1. 1T-platinum(IV) sulfide in P-3m1, shear strain of +2.25% between the [1-100] and [0001] directions: LDA (remark: doubtful: it relaxed to a cell whose proportions differ from the given one's by over 8%) energy relative to the unstrained cell 1.415 meV/atom, shear stress 1.197 GPa
2. CsBaIrH6 in F-43m: PBEsol (remark: without LO-TO splitting) top optical phonon 1990 cm⁻¹
3. tetragonal ScNb2Zn in P4/mmm: HSE06 density of states within about 0.2 eV of the Fermi level 0.810 states/eV per atom
4. tetragonal ordered In0.25Ga0.25Al0.5N in I-4, -1.5% equibiaxial strain in (001): HSE06 computed smallest direct gap 3.380 eV
5. tetragonal Ba2SrZn in P4/mmm: r2SCAN resistivity times mean free path, ρλ (in the basal plane) 20.49 10⁻¹⁶ Ω m², resistivity times mean free path, ρλ (along c) 21.16 10⁻¹⁶ Ω m²
6. monoclinic Ni4InSb in C2/m, constrained to the Ni4AgSb lattice: PBEsol lowest optical phonon at the zone centre (negative if imaginary) 52.40 cm⁻¹
7. tetragonal LaAuZnGa2 in I-4m2: HSEsol density of states within about 0.2 eV of the Fermi level 0.302 states/eV per atom
8. rhombohedral ordered In0.75Ga0.25Se in R3m, +1.6% [11-20] uniaxial strain: r2SCAN+D3(BJ) energy relative to the unstrained cell 1.421 meV/atom, uniaxial stress, positive in tension 1.000 GPa
9. rhombohedral NbMo4 in R-3m: rVV10 computed band gap 0.00 eV
10. monoclinic ordered BeGeP1.5Sb0.5 in C2: HISS+SOC volume 18.9 Å³ per atom
11. cubic TiCr2 in Fd-3m, +1% [111] uniaxial strain: HSE06 lowest optical phonon at the zone centre (negative if imaginary) 240.3 cm⁻¹
12. CrCu4In in F-43m: PBEsol elastic constant C44 63.66 GPa, largest spin moment on one atom 3.531 μB, Poisson's ratio (Hill average) 0.324, longitudinal speed of sound in a polycrystal 4.842 km/s, transverse speed of sound in a polycrystal 2.469 km/s, elastic Debye temperature 346.8 K
13. triclinic CaCl4 in P-1: PBEsol lowest optical phonon at the zone centre (negative if imaginary) 42.85 cm⁻¹, mean electronic relative permittivity 3.890, long-wavelength refractive index (mean over directions) 1.972
14. orthorhombic ordered PbSi0.5Ge1.5 in Imm2: SevenNet-l3i5 (machine-learned potential) bulk modulus 50 GPa
15. Cs2NaInBr2Cl4 in I4/mmm: r2SCAN (remark: doubtful) hole mass (harmonic mean over directions) 1.466 m_e
16. tetragonal Ag2HgSe4 in I41/a: HSE06 volume 24.6 Å³ per atom
17. TiCrRu5Ir in Amm2, at 4 GPa: r2SCAN lowest optical phonon at the zone centre (negative if imaginary) 106.1 cm⁻¹
18. rhombohedral ordered In0.5Ga0.25Al0.25As in R3m: PET-OMAD-S (machine-learned potential) volume 25.5 Å³ per atom
19. monoclinic ordered Zr0.5Ti0.5Te2 in P2/m, -1.2% equibiaxial strain in (100): r2SCAN+rVV10 (remark: doubtful) density of states within about 0.2 eV of the Fermi level 0.302 states/eV per atom
20. triclinic CuNbVO6 in P1: MACE-MPA-0 (machine-learned potential) volume 14.2 Å³ per atom
21. Mg2Pd2Al in Immm: PET-OMat-S (machine-learned potential) bulk modulus 82 GPa
22. In4AlAs3Sb2 in Cm: r2SCAN lattice constant a 14.56 Å, lattice constant b 4.378 Å, lattice constant c 10.71 Å, density 5.334 g/cm³, mean distance to the nearest neighbour 2.620 Å, β of the conventional cell 119.5 °
23. trigonal BaCdBiH in P3m1: MACE-MPA-0 (machine-learned potential) lowest optical phonon at the zone centre (negative if imaginary) 70.15 cm⁻¹
24. cubic Pd7Li in Fm-3m: r2SCAN+SOC density of states within about 0.2 eV of the Fermi level 1.331 states/eV per atom
25. SrSiN2 in I-42d: PBEsol elastic Debye temperature 559.7 K
26. orthorhombic ZrVB4 in Immm, constrained to the TaVB4 lattice: r2SCAN+SOC density of states within about 0.2 eV of the Fermi level 0.307 states/eV per atom
27. tetragonal CaZn2In in P4/mmm: vdW-DF-cx (remark: doubtful) mean Fermi velocity 8.076 10⁵ m/s
28. tetragonal Ti2VB2 in P4/mbm: PBEsol elastic constant C33 368.1 GPa, elastic constant C44 173.6 GPa, Poisson's ratio (Hill average) 0.206, longitudinal speed of sound in a polycrystal 9.084 km/s, transverse speed of sound in a polycrystal 5.525 km/s, elastic Debye temperature 821.1 K
29. AlB2-type zirconium diboride, shear strain of +2.25% between the [11-20] and [1-100] directions: HSE06 density of states within about 0.2 eV of the Fermi level 0.081 states/eV per atom, energy relative to the unstrained cell 4.501 meV/atom, shear stress 6.338 GPa
30. YAl2GaN4 in Pm: HSE06 computed smallest direct gap 3.915 eV
31. monoclinic Sr2CdI6 in C2/m: HSE06 mean electron mass 0.40 electron masses
32. orthorhombic SnPbGe2 in Pmc21, +0.8% equibiaxial strain in (001): PET-OMAD-S (machine-learned potential) lowest optical phonon at the zone centre (negative if imaginary) 21.76 cm⁻¹